Relaxed structures from a DFT study of interstitial O near the interface of amorphous Al2O3 on amorphous In3GaZn2O8

They can include metastable forms and reference structures, such as a clean host or a free molecule. Learned potentials proposed many of the starting structures, and made any amorphous part.

A periodic cell (Al52Ga10In30O159Zn20, charge -2), relaxed in r2SCAN:
271
Lattice="11 0 0 0 11 0 0 0 26.1985" pbc="T T T"
O 0.245 10.151 0.11
O 7.446 9.562 0.32
In 8.301 3.403 0.408
O 5.425 7.27 0.705
Zn 3.595 0.332 0.762
In 2.811 3.869 0.827
Zn 6.865 0.335 1.053
O 6.374 2.37 1.069
O 9.557 4.995 1.061
In 9.355 9.125 1.086
Ga 5.937 5.557 1.238
In 3.315 7.565 1.216
O 1.118 7.985 1.161
In 0.382 6.019 1.432
Zn 0.091 2.339 1.512
O 9.229 2.153 1.734
O 4.691 4.374 1.804
O 2.496 5.732 1.797
O 3.241 9.679 1.765
O 3.356 1.931 1.913
Zn 1.279 9.839 1.952
O 9.459 7.55 2.425
O 0.823 0.709 2.555
O 1.277 3.431 2.558
O 8.778 10.525 2.61
O 5.693 0.118 2.665
Zn 8.734 5.715 2.671
In 5.294 2.344 2.797
O 6.85 5.843 2.8
O 4.092 7.291 3.263
Ga 2.212 1.702 3.433
Zn 3.884 5.189 3.396
Ga 10.275 0.103 3.514
Zn 8.871 2.728 3.524
In 4.294 9.575 3.612
O 0.544 6.504 3.682
O 0.188 9.456 3.703
O 7.135 2.053 3.962
O 9.49 4.473 4.061
Ga 10.197 7.777 4.149
In 7.213 10.748 4.213
Zn 2.34 7.132 4.276
O 3.261 0.345 4.372
O 4.637 3.551 4.404
In 0.647 4.399 4.387
O 6.119 8.979 4.401
O 10.03 1.508 4.628
In 6.387 6.927 4.579
O 2.586 5.328 4.948
O 1.758 2.57 5.038
O 8.555 7.156 5.067
O 2.948 8.692 5.265
Zn 1.223 9.554 5.362
O 8.793 10.2 5.642
In 6.301 2.865 5.696
O 6.847 4.994 5.715
Zn 4.22 0.509 6.033
O 6.288 0.544 6.017
O 10.859 8.148 5.973
In 8.937 5.05 6.065
In 3.188 3.842 6.181
O 0.053 4.827 6.393
O 5.229 6.964 6.369
In 9.175 1.075 6.501
Zn 1.234 1.546 6.611
O 4.505 2.324 6.725
O 8.15 2.963 6.802
In 8.857 8.429 6.859
O 1.284 10.628 6.923
Zn 0.386 6.576 7.058
In 3.887 8.254 7.143
Zn 5.881 5.468 7.353
O 4.295 10.301 7.648
O 10.66 1.82 7.651
O 9.344 6.473 7.705
O 2.112 2.888 7.801
O 1.79 7.734 7.934
In 6.405 10.788 8.008
O 4.195 4.721 8.125
O 7.192 8.797 8.081
Ga 0.935 9.44 8.235
O 8.33 0.573 8.406
In 3.983 2.567 8.754
In 7.783 2.774 8.89
O 10.18 9.198 8.862
O 5.943 1.722 8.97
O 6.845 4.813 8.973
In 0.383 3.058 9.102
Zn 8.643 5.611 9.272
O 4.369 8.037 9.299
O 9.461 3.866 9.74
Zn 2.291 7.481 9.851
O 1.794 9.666 9.88
In 3.923 10.122 9.867
O 3.23 1.099 10.047
In 6.559 8.194 9.973
In 9.309 0.07 10.14
In 4.846 5.202 10.077
O 6.03 10.236 10.284
Ga 10.161 8.056 10.378
O 10.828 1.406 10.489
O 1.806 3.739 10.457
O 8.508 7.202 10.463
Zn 1.462 0.453 10.682
O 0.536 6.917 10.693
O 4.631 3.257 10.776
Zn 5.972 1.626 10.945
O 7.971 1.66 10.909
O 3.205 6.286 11.098
O 6.028 6.486 11.2
Ga 2.994 2.735 11.588
O 9.849 9.523 11.557
In 9.293 2.918 11.853
In 1.424 5.301 11.899
O 3.725 9.525 12.016
Zn 7.888 6.35 12.168
In 4.485 7.478 12.304
O 2.106 1.273 12.358
O 10.82 4.041 12.518
O 5.295 1.229 12.701
O 7.997 4.508 12.666
O 6.253 8.574 12.682
Zn 5.536 10.348 12.708
O 2.874 4.049 12.89
O 10.022 1.393 13.339
Ga 9.916 8.948 13.317
O 8.701 7.541 13.536
Ga 0.841 1.434 13.633
In 2.449 9.466 13.636
O 0.617 8.363 13.75
O 3.387 7.527 14.006
O 0.933 5.643 14.109
Ga 5.894 2.007 14.221
Al 10.964 4.211 14.246
O 5.668 3.862 14.265
Al 7.495 4.177 14.315
Zn 3.836 4.449 14.387
O 7.696 2.391 14.514
In 7.135 8.54 14.575
O 1.294 10.923 14.582
O 6.356 10.485 14.667
O 0.934 2.853 14.785
O 9.386 9.901 14.839
Al 0.748 7.098 14.984
In 9.162 1.064 15.235
O 9.479 4.445 15.214
O 7.278 5.662 15.383
O 3.082 9.396 15.712
Al 3.639 7.641 15.84
O 4.032 5.768 15.887
O 10.21 7.253 15.896
O 5.617 7.671 15.915
O 5.241 1.564 15.952
Al 8.944 6 16.01
Al 6.155 0.065 16.3
O 3.003 3.531 16.29
O 1.925 6.924 16.251
Al 9.755 8.956 16.335
Al 1.827 10.52 16.263
Al 5.745 5.842 16.387
Al 1.23 2.642 16.558
O 8.07 8.419 16.627
O 10.39 2.054 16.729
Al 2.355 5.204 16.671
O 7.845 0.378 16.799
O 2.077 1.136 16.862
O 0.283 9.73 16.924
Al 4.522 2.866 16.959
O 0.638 4.354 16.999
O 5.706 4.181 17.233
Al 9.763 3.637 17.298
O 5.49 9.84 17.374
Al 6.509 8.258 17.476
O 8.869 5.22 17.607
O 8.024 2.922 17.773
O 3.854 7.754 17.845
O 6.572 6.408 17.963
Al 7.232 4.473 18.13
O 2.578 10.263 18.202
Al 7.907 1.273 18.322
Al 4.069 9.41 18.314
O 2.531 5.317 18.425
O 4.171 2.046 18.455
Al 2.51 1.144 18.705
O 1.411 2.61 18.72
Al 0.822 9.653 18.662
Al 2.673 6.982 18.91
O 6.442 0.663 19.108
O 10.193 3.54 19.127
Al 1.08 4.405 19.066
O 1.301 8.031 19.136
O 6.77 8.555 19.223
O 10.123 9.136 19.226
O 9.309 0.934 19.348
O 0.029 5.806 19.423
O 0.781 0.254 19.516
Al 10.865 1.898 19.495
Al 7.167 6.828 19.698
O 7.465 4.784 19.879
Al 9.405 5.087 19.877
Al 10.631 7.484 19.887
Al 5.05 1.614 19.96
O 8.889 6.864 19.993
O 4.472 9.403 20.099
Al 6.328 10.034 20.232
Al 9.454 10.398 20.224
O 3.271 0.96 20.409
O 3.383 6.81 20.511
O 1.831 4.324 20.86
O 5.888 6.422 20.884
O 5.872 2.886 20.964
O 7.934 10.229 20.999
O 0.439 1.958 21.22
O 5.516 0.408 21.3
Al 4.758 7.796 21.271
Al 6.073 4.675 21.381
Al 3.757 10.552 21.427
Al 0.965 0.235 21.465
O 2.072 9.815 21.495
O 9.79 4.71 21.569
Al 2.899 5.527 21.62
O 0.099 7.494 21.603
O 10.411 10.427 21.678
O 6.091 8.822 21.887
Al 1.373 3.126 22.086
O 4.329 4.647 22.22
Al 6.487 1.673 22.308
Al 1.673 8.185 22.375
Al 0.041 5.801 22.491
O 8.162 2.342 22.556
O 3.593 8.16 22.627
Al 7.47 9.587 22.576
O 1.812 6.324 22.763
Al 8.786 4.221 22.944
O 7.095 4.887 22.939
O 2.779 2.545 23.059
O 3.94 10.912 23.221
O 1.102 0.541 23.32
O 0.594 4.1 23.287
Al 10.317 9.912 23.334
O 6.882 0.032 23.429
O 8.861 8.853 23.37
O 5.545 2.401 23.642
Al 4.166 3.51 23.604
O 9.688 5.938 23.686
O 0.699 8.88 23.812
Al 2.705 0.951 23.868
Al 8.731 1.677 24.107
O 9.833 0.316 24.341
O 4.868 6.229 24.309
Al 4.025 7.737 24.279
Al 5.35 10.655 24.268
Al 6.491 5.71 24.437
Al 9.102 7.39 24.403
O 9.376 3.428 24.49
O 5.281 8.971 24.762
Al 0.113 3.783 24.946
O 7.43 7.161 24.917
Al 0.515 0.57 25.208
O 7.533 1.844 25.32
O 4.142 3.345 25.388
O 2.674 7.993 25.364
O 2.332 0.61 25.512
Al 5.746 2.308 25.541
Al 0.894 8.505 25.61
O 5.16 0.583 25.739
O 10.141 7.856 25.708
O 0.272 2.216 25.757
O 6.74 4.735 25.909
Al 6.44 8.288 25.902
O 1.101 4.755 25.99

A periodic cell (Al52Ga10In30O159Zn20, charge -2), relaxed in r2SCAN:
271
Lattice="11 0 0 0 11 0 0 0 26.1985" pbc="T T T"
O 7.667 9.545 0.249
O 0.327 10.016 0.227
In 8.207 3.578 0.336
O 5.471 7.227 0.405
Zn 3.691 0.206 0.654
In 2.665 3.65 0.693
O 8.866 5.415 0.801
Ga 5.741 5.359 0.99
Zn 7.605 0.428 1.116
O 6.046 3.267 1.077
O 1.271 7.631 1.125
In 9.466 9.018 1.103
In 3.429 7.428 1.155
O 3.891 5.275 1.335
In 10.917 5.966 1.338
O 8.922 2.011 1.564
Zn 10.912 2.307 1.551
O 3.482 1.813 1.73
O 3.27 9.625 1.707
Zn 1.371 9.839 1.968
O 6.064 0.06 2.344
O 10.727 4.045 2.272
O 9.477 7.426 2.43
O 0.886 0.875 2.555
In 5.449 2.023 2.636
O 8.931 10.478 2.572
Zn 8.393 5.68 2.711
O 6.478 5.761 2.683
O 2.193 3.684 2.775
O 3.954 7.319 3.2
Zn 3.788 4.827 3.336
Ga 2.439 1.845 3.393
Zn 8.881 2.765 3.419
Ga 10.387 0.124 3.518
O 0.271 9.455 3.627
In 4.215 9.497 3.597
O 0.598 6.488 3.69
O 7.214 1.932 3.952
O 4.73 3.315 4.066
O 9.126 4.532 4.12
O 3.504 0.431 4.229
In 0.578 4.367 4.188
Ga 10.188 7.667 4.151
In 7.234 10.692 4.177
Zn 2.349 7.093 4.312
O 6.076 8.958 4.276
In 6.216 6.872 4.516
O 10.009 1.536 4.58
O 1.707 2.537 5.033
O 2.772 5.346 4.978
O 8.453 7.176 5.014
O 2.906 8.736 5.261
Zn 1.145 9.502 5.383
In 6.223 2.9 5.548
O 8.78 10.209 5.609
O 6.676 5.014 5.684
O 10.78 8.129 5.925
O 6.266 0.542 5.996
Zn 4.231 0.59 6.008
In 8.829 5.03 6.084
O 0.071 4.839 6.226
In 2.894 3.905 6.339
In 9.063 1.127 6.433
O 5.203 7.058 6.382
Zn 1.088 1.54 6.561
O 4.42 2.463 6.63
O 8.029 2.999 6.764
In 8.775 8.406 6.801
O 1.147 10.627 6.908
Zn 0.349 6.551 6.995
In 3.828 8.31 7.147
Zn 5.723 5.469 7.32
O 10.528 1.952 7.572
O 4.239 10.365 7.634
O 9.305 6.428 7.662
O 2.031 2.769 7.867
O 1.721 7.742 7.901
In 6.369 10.787 7.987
O 7.16 8.802 8.059
O 4.06 4.744 8.159
Ga 0.87 9.444 8.246
O 8.29 0.59 8.375
In 3.963 2.54 8.723
O 5.898 1.711 8.944
In 7.729 2.779 8.859
O 6.761 4.821 8.93
O 10.119 9.182 8.855
In 0.304 3.006 9.148
Zn 8.569 5.602 9.253
O 4.319 8.066 9.277
O 9.385 3.858 9.749
Zn 2.244 7.488 9.834
In 6.514 8.18 9.941
O 1.763 9.658 9.867
In 3.898 10.132 9.876
In 9.234 0.047 10.124
O 3.205 1.099 10.056
In 4.79 5.195 10.086
O 6.017 10.224 10.266
O 8.462 7.192 10.437
Ga 10.115 8.047 10.375
O 10.789 1.344 10.45
O 1.756 3.73 10.457
Zn 1.437 0.432 10.7
O 0.492 6.907 10.668
O 4.6 3.243 10.752
Zn 5.933 1.63 10.936
O 7.929 1.653 10.905
O 3.165 6.304 11.086
O 5.987 6.489 11.181
Ga 2.961 2.733 11.579
O 9.811 9.514 11.55
In 9.228 2.912 11.889
In 1.391 5.3 11.886
O 3.71 9.521 12.014
Zn 7.853 6.375 12.167
In 4.458 7.47 12.312
O 2.075 1.272 12.357
O 10.794 4.006 12.512
O 5.273 1.211 12.693
O 7.961 4.529 12.67
O 6.235 8.554 12.696
Zn 5.536 10.333 12.699
O 2.876 4.065 12.869
Ga 9.92 8.949 13.316
O 10.027 1.4 13.359
O 8.696 7.546 13.525
Ga 0.845 1.431 13.666
O 0.626 8.371 13.738
In 2.458 9.473 13.659
O 3.383 7.522 14.021
O 0.91 5.656 14.051
Ga 5.882 1.97 14.22
Al 10.982 4.202 14.236
O 5.62 3.828 14.257
Al 7.412 4.168 14.293
Zn 3.785 4.416 14.424
O 7.689 2.394 14.479
In 7.142 8.55 14.581
O 6.378 10.508 14.649
O 1.313 10.929 14.615
O 0.986 2.873 14.79
O 9.407 9.905 14.84
Al 0.77 7.092 14.965
In 9.166 1.078 15.25
O 9.548 4.421 15.263
O 7.29 5.627 15.382
O 3.105 9.392 15.72
O 4.052 5.769 15.914
O 10.224 7.243 15.868
Al 3.652 7.637 15.86
O 5.641 7.658 15.918
O 5.254 1.556 15.963
Al 8.967 5.98 15.995
O 1.939 6.912 16.237
Al 6.175 0.061 16.296
O 3.036 3.544 16.325
Al 9.781 8.943 16.324
Al 1.854 10.515 16.301
Al 5.765 5.838 16.408
Al 1.276 2.651 16.57
O 8.091 8.414 16.616
O 10.439 2.057 16.73
Al 2.401 5.232 16.743
O 7.863 0.374 16.792
O 2.109 1.141 16.88
O 0.308 9.694 16.944
Al 4.548 2.852 16.991
O 0.703 4.361 17.047
O 5.732 4.172 17.246
Al 9.793 3.646 17.273
O 5.519 9.825 17.343
Al 6.533 8.26 17.479
O 8.893 5.222 17.597
O 8.058 2.902 17.728
O 3.897 7.755 17.883
O 6.605 6.401 17.974
Al 7.28 4.454 18.111
O 2.59 10.243 18.186
Al 7.912 1.265 18.322
Al 4.113 9.43 18.324
O 4.19 2.023 18.48
O 2.584 5.352 18.501
Al 2.534 1.127 18.737
Al 0.871 9.607 18.685
O 1.445 2.607 18.755
O 6.46 0.651 19.112
O 10.203 3.525 19.112
Al 1.108 4.408 19.067
Al 2.814 6.996 19.064
O 1.384 8.002 19.216
O 6.834 8.564 19.216
O 9.32 0.903 19.331
O 10.176 9.097 19.259
O 0.042 5.786 19.431
O 0.797 0.248 19.491
Al 10.87 1.885 19.458
Al 7.208 6.861 19.689
O 7.533 4.699 19.86
Al 9.437 5.051 19.909
Al 10.671 7.452 19.917
Al 5.059 1.534 19.981
O 8.918 6.828 20.037
O 4.532 9.542 20.039
Al 9.451 10.366 20.217
Al 6.322 9.989 20.271
O 3.302 0.91 20.445
O 3.511 6.791 20.682
O 5.912 2.855 20.93
O 1.813 4.328 20.897
O 5.999 6.355 20.885
O 7.946 10.21 21.012
O 0.401 1.939 21.209
Al 6.208 4.61 21.281
Al 0.938 0.231 21.407
O 5.601 0.403 21.366
O 2.002 9.82 21.461
Al 3.752 10.414 21.458
O 9.868 4.646 21.596
O 0.133 7.452 21.632
Al 2.918 5.474 21.677
O 10.384 10.444 21.683
Al 4.936 7.505 21.774
O 6.16 8.808 21.946
Al 1.325 3.102 22.07
O 4.343 4.567 22.235
Al 6.54 1.703 22.254
Al 1.685 8.193 22.382
Al 0.095 5.781 22.515
O 8.192 2.338 22.642
O 3.565 8.454 22.613
Al 7.555 9.606 22.62
O 7.197 4.878 22.805
O 1.874 6.333 22.814
O 2.706 2.397 22.979
Al 8.848 4.152 22.974
O 3.986 10.945 23.239
O 0.988 0.421 23.349
O 0.644 4.069 23.341
O 8.979 8.912 23.418
Al 10.444 10.014 23.375
O 7.076 0.126 23.511
Al 4.114 3.338 23.473
O 5.096 6.755 23.541
O 5.568 2.356 23.616
O 9.744 5.906 23.705
Al 2.624 0.825 23.834
O 0.733 8.833 23.863
Al 6.497 5.866 24.128
Al 8.542 1.518 24.208
Al 4.129 8.088 24.246
Al 5.438 10.93 24.301
Al 9.19 7.396 24.386
O 9.825 0.311 24.535
O 9.383 3.368 24.576
O 7.479 7.212 24.778
O 5.399 9.224 24.807
Al 0.119 3.746 24.974
O 3.969 3.382 25.237
Al 0.517 0.519 25.344
O 6.38 4.713 25.437
O 2.801 8.028 25.354
O 2.313 0.466 25.486
O 7.433 1.878 25.533
Al 5.664 2.595 25.548
Al 0.998 8.367 25.631
O 5.13 0.849 25.74
O 0.438 2.219 25.85
O 10.242 7.718 25.756
Al 6.565 8.353 25.836
O 1.013 4.804 26.058

A periodic cell (Al52Ga10In30O159Zn20, charge -1, net moment 1 μB), relaxed in r2SCAN:
271
Lattice="11 0 0 0 11 0 0 0 26.1985" pbc="T T T"
O 7.662 9.571 0.221
O 0.353 10.039 0.212
In 8.18 3.563 0.342
In 2.695 3.655 0.635
O 5.58 7.279 0.629
Zn 3.681 0.194 0.686
O 9.119 5.239 0.963
Ga 5.771 5.368 1.032
Zn 7.554 0.431 1.1
O 6.006 3.178 1.075
In 3.489 7.446 1.138
In 9.462 9.051 1.074
O 1.321 7.686 1.153
O 3.913 5.274 1.306
In 0.035 6.014 1.405
Zn 10.881 2.224 1.546
O 8.935 2.073 1.625
O 3.448 1.821 1.748
O 3.283 9.611 1.743
Zn 1.364 9.788 1.972
O 0.076 3.974 2.342
O 6.041 0.077 2.365
O 9.475 7.463 2.41
O 8.917 10.505 2.548
O 0.876 0.842 2.576
In 5.391 2.039 2.691
O 2.163 3.715 2.71
O 6.534 5.65 2.728
Zn 8.441 5.719 2.745
O 3.953 7.213 3.225
Zn 3.771 4.931 3.324
Ga 2.396 1.813 3.387
Ga 10.362 0.099 3.542
Zn 8.844 2.746 3.478
O 0.254 9.439 3.632
In 4.223 9.487 3.612
O 0.57 6.481 3.661
O 7.163 1.959 3.959
O 4.656 3.395 4.098
O 9.27 4.51 4.093
Ga 10.175 7.692 4.138
O 3.528 0.447 4.22
In 7.224 10.684 4.169
Zn 2.321 7.101 4.319
O 6.079 8.93 4.264
In 0.585 4.398 4.367
In 6.208 6.847 4.498
O 9.998 1.526 4.586
O 1.711 2.546 5.009
O 2.615 5.314 4.977
O 8.454 7.142 4.984
O 2.903 8.737 5.237
Zn 1.133 9.487 5.392
In 6.224 2.904 5.569
O 8.805 10.191 5.562
O 6.706 5.007 5.677
O 10.777 8.107 5.913
O 6.282 0.508 5.987
Zn 4.243 0.553 6.008
In 8.83 5.03 6.078
In 3.008 3.882 6.305
O 5.128 6.989 6.329
In 9.076 1.101 6.443
O 0.011 4.836 6.352
Zn 1.117 1.54 6.557
O 4.459 2.419 6.634
O 8.043 2.986 6.749
In 8.766 8.405 6.785
O 1.158 10.626 6.896
Zn 0.316 6.57 7.067
In 3.831 8.298 7.142
Zn 5.763 5.484 7.329
O 10.55 1.933 7.56
O 4.234 10.348 7.618
O 9.269 6.458 7.659
O 2.06 2.778 7.824
O 1.722 7.756 7.892
O 7.124 8.772 8.013
In 6.367 10.777 7.99
O 4.093 4.724 8.137
Ga 0.877 9.46 8.249
O 8.296 0.568 8.359
In 3.967 2.537 8.731
In 7.734 2.776 8.847
O 10.123 9.189 8.84
O 5.905 1.712 8.935
O 6.773 4.824 8.922
In 0.325 3.025 9.112
Zn 8.578 5.606 9.256
O 4.316 8.06 9.264
O 9.397 3.861 9.712
Zn 2.253 7.495 9.825
In 6.525 8.181 9.93
O 1.767 9.662 9.869
In 3.904 10.126 9.878
O 3.215 1.09 10.046
In 9.252 0.054 10.113
In 4.799 5.19 10.082
O 6.026 10.223 10.218
O 10.799 1.363 10.425
O 1.788 3.735 10.421
O 8.468 7.203 10.427
Ga 10.122 8.053 10.363
O 0.497 6.906 10.636
Zn 1.442 0.446 10.684
O 4.61 3.24 10.751
Zn 5.943 1.613 10.931
O 7.936 1.651 10.87
O 3.175 6.307 11.075
O 5.99 6.497 11.166
O 9.821 9.522 11.535
Ga 2.968 2.74 11.574
In 9.23 2.919 11.845
In 1.402 5.304 11.857
O 3.714 9.536 12.016
Zn 7.856 6.37 12.15
O 2.075 1.282 12.343
In 4.463 7.482 12.3
O 10.813 4.002 12.448
O 7.948 4.516 12.61
O 5.29 1.225 12.697
O 6.233 8.569 12.679
Zn 5.514 10.345 12.768
O 2.875 4.071 12.861
O 10.002 1.395 13.319
Ga 9.907 8.96 13.302
O 8.692 7.551 13.507
Ga 0.818 1.436 13.625
In 2.441 9.476 13.645
O 0.613 8.379 13.728
O 0.893 5.659 14.03
O 3.379 7.529 14.008
Ga 5.881 2.039 14.207
Al 10.945 4.214 14.172
O 5.666 3.887 14.252
Al 7.512 4.201 14.288
Zn 3.831 4.477 14.369
O 7.689 2.404 14.477
In 7.126 8.517 14.575
O 1.297 10.945 14.593
O 6.348 10.464 14.669
O 0.926 2.878 14.754
O 9.398 9.914 14.827
Al 0.748 7.093 14.947
O 9.44 4.477 15.072
In 9.14 1.073 15.222
O 7.27 5.694 15.352
O 3.068 9.393 15.717
Al 3.632 7.64 15.848
O 5.239 1.571 15.936
O 4.038 5.77 15.897
O 10.208 7.253 15.86
O 5.613 7.681 15.93
Al 8.957 5.982 15.953
O 1.915 6.899 16.224
Al 6.144 0.065 16.292
O 3.002 3.532 16.29
Al 9.764 8.956 16.313
Al 1.823 10.526 16.276
Al 5.757 5.853 16.385
Al 1.228 2.649 16.517
O 8.076 8.447 16.618
O 10.389 2.064 16.706
Al 2.364 5.203 16.692
O 7.832 0.392 16.79
O 2.061 1.146 16.881
O 0.285 9.722 16.938
Al 4.534 2.875 16.955
O 0.64 4.335 17.026
O 5.727 4.187 17.223
Al 9.775 3.609 17.365
O 5.492 9.845 17.384
O 8.881 5.191 17.539
Al 6.528 8.274 17.48
O 8.036 2.904 17.804
O 3.853 7.755 17.861
O 6.604 6.416 17.96
Al 7.259 4.474 18.111
O 2.59 10.263 18.213
Al 7.913 1.25 18.331
Al 4.084 9.41 18.341
O 2.542 5.317 18.448
O 4.197 2.049 18.453
Al 2.535 1.147 18.712
Al 0.836 9.637 18.675
O 1.429 2.603 18.788
Al 2.705 6.976 18.953
O 6.462 0.63 19.134
Al 1.096 4.397 19.085
O 10.193 3.522 19.167
O 1.325 8.018 19.161
O 6.818 8.567 19.229
O 10.149 9.115 19.264
O 9.322 0.914 19.353
O 0.03 5.785 19.437
O 0.787 0.241 19.538
Al 10.879 1.883 19.52
Al 7.204 6.84 19.687
O 7.5 4.774 19.865
Al 10.657 7.465 19.912
Al 5.073 1.577 19.958
Al 9.428 5.066 19.951
O 8.915 6.842 20.043
O 4.521 9.386 20.127
Al 9.473 10.384 20.244
Al 6.368 10.023 20.27
O 3.338 0.91 20.397
O 3.414 6.811 20.558
O 5.925 2.87 20.936
O 1.814 4.345 20.909
O 5.918 6.424 20.858
O 7.965 10.231 21.039
O 0.431 1.939 21.256
Al 6.133 4.672 21.318
Al 4.814 7.791 21.312
O 5.572 0.401 21.352
Al 0.954 0.225 21.455
O 2.061 9.837 21.51
Al 3.779 10.503 21.464
O 9.851 4.653 21.624
O 0.148 7.455 21.625
Al 2.932 5.521 21.651
O 10.408 10.434 21.713
O 6.16 8.818 21.946
Al 1.357 3.119 22.099
O 4.357 4.59 22.172
Al 6.53 1.707 22.266
Al 1.7 8.181 22.389
Al 0.102 5.776 22.529
O 3.609 8.309 22.588
Al 7.555 9.586 22.631
O 8.188 2.324 22.657
O 7.177 4.897 22.828
O 1.875 6.325 22.815
O 2.764 2.427 22.984
Al 8.822 4.139 22.985
O 3.989 10.921 23.249
O 1.029 0.446 23.383
O 0.643 4.062 23.366
O 8.98 8.896 23.426
Al 10.436 9.989 23.397
O 7.052 0.105 23.511
Al 4.16 3.405 23.475
O 5.602 2.399 23.633
O 9.772 5.902 23.739
Al 2.669 0.864 23.862
O 0.746 8.832 23.861
O 4.972 6.462 24.01
Al 8.541 1.499 24.219
Al 6.531 5.836 24.226
Al 4.14 7.938 24.223
Al 5.435 10.816 24.307
Al 9.215 7.393 24.408
O 9.835 0.304 24.528
O 9.351 3.37 24.593
O 7.517 7.205 24.827
O 5.398 9.123 24.786
Al 0.087 3.784 24.999
O 4.029 3.38 25.242
Al 0.538 0.546 25.32
O 2.815 8.06 25.358
O 2.334 0.545 25.517
O 7.447 1.798 25.577
Al 5.657 2.486 25.57
O 6.591 4.739 25.589
Al 1.026 8.39 25.631
O 5.118 0.766 25.724
O 10.273 7.729 25.771
O 0.405 2.239 25.859
Al 6.571 8.333 25.862
O 1.034 4.819 26.077
